Computed values

| formula | case | functional | Pt–N(NH3) distance [angstrom] | length of the shortest Pt–OH bond [angstrom] | longest Pt–OH bond [angstrom] | Pt–O(water) bond distance [angstrom] |
|---|---|---|---|---|---|---|
| aqueous [Pt(NH3)(OH)4(H2O)] complex | octahedral coordination, spin singlet | B3LYP-D4/C-PCM with no outer waters | 2.071 | 1.966 | 2.018 | 2.111 |